{"formula": "ZrNbRuC", "sg": "#187", "case": "titanium-for-niobium substitution, 1 in 8", "xc": "PET-OMAD-S (machine-learned potential)", "substitutional energy [eV]": -0.39}
{"formula": "AlPS3Se", "sg": "#1", "case": "mercury-for-aluminum substitution, 1 in 6", "xc": "HSE06 hybrid DFT", "remark": "doubtful: it includes the strain energy of another functional's geometry", "substitutional energy [eV]": 3.72}
{"formula": "TaMo3Se8", "sg": "#25", "case": "sulfur-for-selenium substitution (site 3 of 4), 1 in 16", "xc": "r2SCAN meta-GGA", "remark": "doubtful: it includes the strain energy of another functional's geometry", "substitutional energy [eV]": -0.36}
{"formula": "θ-TaN", "sg": "P-6m2", "case": "Ir substituting for Ta, 1 in 18", "xc": "PET-MAD-S 1.6 (machine-learned potential)", "substitutional energy [eV]": 4.43}
{"formula": "Ti4AlGeC2", "sg": "P-6m2", "case": "Sb substituting for Ge, 1 in 4", "xc": "GGA-PBEsol", "substitutional energy [eV]": 0.49}
{"formula": "SrAlGeH", "sg": "#156", "case": "mercury-for-aluminum substitution, 1 in 18", "xc": "r2SCAN meta-GGA", "remark": "doubtful", "substitutional energy [eV]": 1.41}
{"formula": "Zr3Au2Al", "sg": "#227", "case": "lithium-for-gold substitution, 1 in 8", "xc": "r2SCAN+D3(BJ)", "remark": "doubtful", "substitutional energy [eV]": 1.17}
{"formula": "ilmenite-type cadmium metastannate", "case": "silicon-for-tin substitution, 1 in 8", "xc": "MS1", "remark": "doubtful: it includes the strain energy of another functional's geometry", "substitutional energy [eV]": -2.19}
{"formula": "magnesium cyanamide (MgCN2)", "sg": "#166", "case": "nickel-for-magnesium substitution, 1 in 16", "xc": "r2SCAN+rVV10", "substitutional energy [eV]": 3.33}
{"formula": "SnSi10C", "sg": "Pm", "case": "P substituting for Si (site 10 of 10), 1 in 40", "xc": "DFT-LDA", "remark": "doubtful: it includes the strain energy of another functional's geometry", "substitutional energy [eV]": -0.31}
{"formula": "YFeIrSi2", "sg": "I-4m2", "case": "Mn substituting for Fe, 1 in 5", "xc": "r2SCAN+rVV10", "substitutional energy [eV]": -0.56}
{"formula": "Ge2SiC", "sg": "#6", "case": "indium-for-silicon substitution (next to 3 C), 1 in 6", "xc": "PBEsol+D3(BJ)", "remark": "doubtful: it includes the strain energy of another functional's geometry", "substitutional energy [eV]": 0.68}
{"formula": "Hf3Pd4Bi2Sb2", "sg": "#42", "case": "tantalum-for-hafnium substitution (site 2 of 2), 1 in 9", "xc": "MACE-MPA-0 (machine-learned potential)", "substitutional energy [eV]": 2.10}
{"formula": "BaMgAg", "sg": "Pnma", "case": "Pb substituting for Mg, 1 in 8", "xc": "r2SCAN meta-GGA", "substitutional energy [eV]": -0.95}
{"formula": "T′-La2CuO4", "sg": "I4/mmm", "case": "Se substituting for O (4-fold site), 1 in 20", "xc": "GGA-PBEsol", "substitutional energy [eV]": 5.46}
{"formula": "CdHg2SSe2", "sg": "#8", "case": "arsenic-for-sulfur substitution, 1 in 6", "xc": "PET-OMat-S (machine-learned potential)", "substitutional energy [eV]": 1.29}
{"formula": "AgHg2AlTe4", "sg": "#121", "case": "platinum-for-silver substitution, 1 in 4", "xc": "MACE-MPA-0+D3(BJ) (machine-learned potential)", "substitutional energy [eV]": 0.66}
{"formula": "ilmenite-type magnesium titanate", "case": "beryllium-for-magnesium substitution, 1 in 8", "xc": "r2SCAN+rVV10", "substitutional energy [eV]": 1.38}
{"formula": "β-germanium nitride", "sg": "#176", "case": "tantalum-for-germanium substitution, 1 in 12", "xc": "MACE-MPA-0+D3(BJ) (machine-learned potential)", "substitutional energy [eV]": -0.87}
{"formula": "InGa5As4Sb2", "sg": "Pmm2", "case": "Zn substituting for Ga (site 3 of 5), 1 in 10", "xc": "SOGGA11", "substitutional energy [eV]": 0.21}
{"formula": "Ca2Pd4SnGe3", "sg": "#21", "case": "aluminum-for-germanium substitution (4-fold site), 1 in 9", "xc": "DFT-LDA", "remark": "doubtful: it includes the strain energy of another functional's geometry", "substitutional energy [eV]": -0.55}
{"formula": "Sr3ScRhO6", "sg": "#167", "case": "lanthanum-for-strontium substitution, 1 in 12", "xc": "r2SCAN+D3(BJ)-ATM", "remark": "doubtful: it includes the strain energy of another functional's geometry", "substitutional energy [eV]": 0.07}
{"formula": "Zr5Sn3Si", "sg": "P63/mcm", "case": "Al substituting for Si, 1 in 4", "xc": "r2SCAN+D3(BJ)", "substitutional energy [eV]": 1.06}
{"formula": "RhNi5In3Sn3", "sg": "Pmm2", "case": "Sb substituting for Sn (next to 3 In, 4 Ni and 2 Rh), 1 in 6", "xc": "r2SCAN meta-GGA", "substitutional energy [eV]": 0.18}